Calculated properties

- AlB2 (P6/mmm), (11-20) surface, 9.0 Å film: DFT (PBEsol) N(E) within ~0.2 eV of EF 0.208 states/eV per atom
- (110) MoTiC surface (No. 109), 4.5 Å thin film: HSE06 hybrid DFT N(E) within ~0.2 eV of EF 0.357 states/eV per atom
- (10-10) In3FeSc3Ge2 surface (No. 189), 6.1 Å thin film: DFT (PBEsol) N(E) within ~0.2 eV of EF 0.602 states/eV per atom, electron spin polarization in an energy window around EF -23.13 %, largest atomic spin magnetic moment 1.891 μB
- Hf4BiAsP2 (P-6m2), (11-20) surface, 3.7 Å film: r2SCAN meta-GGA N(E) within ~0.2 eV of EF 0.483 states/eV per atom
- (100) Al2NiNb surface (No. 119), 5.7 Å thin film: MS1 N(E) within ~0.2 eV of EF 0.684 states/eV per atom
- MoV3 (No. 225): DFT (PBEsol) N(E) within ~0.2 eV of EF 1.398 states/eV per atom, average vF 4.266 10⁵ m/s
- AuAl8 (I4/mmm), (001) surface, 8.0 Å film: DFT (PBEsol) N(E) within ~0.2 eV of EF 0.457 states/eV per atom
- Sn2CuLi2, film with its surfaces parallel to the (001) planes, thickness ≈ 10 Å: r2SCAN meta-GGA N(E) within ~0.2 eV of EF 0.483 states/eV per atom
- (11-20) AlPdMgBa surface (No. 160), 11.2 Å thin film: r2SCAN meta-GGA N(E) within ~0.2 eV of EF 0.721 states/eV per atom
- (10-10) Pb2Ti6O surface (No. 164), 15.4 Å thin film: HSE06 hybrid DFT N(E) within ~0.2 eV of EF 0.625 states/eV per atom
- IrMnCrSi (No. 216): vdW-DF-cx (remark: doubtful) N(E) within ~0.2 eV of EF 0.283 states/eV per atom, average vF 2.323 10⁵ m/s, electron spin polarization in an energy window around EF 91.10 %, largest atomic spin magnetic moment 2.677 μB
- Si2C (I-4m2), (100) surface, 6.5 Å film: r2SCAN+rVV10 N(E) within ~0.2 eV of EF 0.130 states/eV per atom
- Ag4Au, film with its surfaces parallel to the (110) planes, t_film ≈ 9 Å, surface ∥ parent {210}_cubic, outermost Ag → Pd: HSE06 hybrid DFT (remark: doubtful) N(E) within ~0.2 eV of EF 0.254 states/eV per atom
- RuTi2Si2, film with its surfaces parallel to the (100) planes, slab thickness of about 9 Å, indexed in the ordered cell, Ti atoms nearest the surface replaced with Ta: r2SCAN meta-GGA N(E) within ~0.2 eV of EF 0.442 states/eV per atom
- (10-10) Sn2Ga3PtY3 surface (No. 189), 18.8 Å thin film: SG4 N(E) within ~0.2 eV of EF 0.410 states/eV per atom
- (100) VNbB surface (No. 139), 8.2 Å thin film: DFT (PBEsol) N(E) within ~0.2 eV of EF 0.756 states/eV per atom
- (010) In2Cu3Pd4 surface (No. 12), 6.0 Å thin film: DFT (PBEsol) (remark: doubtful) N(E) within ~0.2 eV of EF 0.497 states/eV per atom
- Y2Ga2Se (R-3m), (11-20) surface, 8.2 Å film: r2SCAN meta-GGA N(E) within ~0.2 eV of EF 0.454 states/eV per atom
- Pd3AuSn, (001) film, about 9 Å thick (on the ordered crystal's own axes), with Ag for the outermost Sn: DFT (PBEsol) N(E) within ~0.2 eV of EF 0.466 states/eV per atom
- Pd3Ta, film with its surfaces parallel to the (10-10) planes, approximately 14 Å in thickness, {10-10}-oriented with respect to the parent hexagonal axes: rMS-RPBEl N(E) within ~0.2 eV of EF 0.587 states/eV per atom
- GaNi3Mn, film with its surfaces parallel to the (110) planes, slab thickness of about 8 Å, indexed in the ordered cell, Ni atoms nearest the surface replaced with Au: HSE06 hybrid DFT N(E) within ~0.2 eV of EF 0.295 states/eV per atom, electron spin polarization in an energy window around EF 1.26 %, largest atomic spin magnetic moment 4.142 μB
- Ni2H (No. 164): r2SCAN+rVV10 N(E) within ~0.2 eV of EF 1.161 states/eV per atom, average vF 2.188 10⁵ m/s, electron spin polarization in an energy window around EF -68.87 %, largest atomic spin magnetic moment 0.394 μB
- PdGeBi (C2/m), (100) surface, 13.1 Å film: HSE06 hybrid DFT N(E) within ~0.2 eV of EF 0.320 states/eV per atom
- (11-20) ZnCaGe surface (No. 187), 6.3 Å thin film: DFT (PBEsol) N(E) within ~0.2 eV of EF 0.570 states/eV per atom